formula  space group  theory  mass that the first step gives off as Br [%]
orthorhombic cesium lead bromide  Pnma, #62  r2SCAN+rVV10  20.7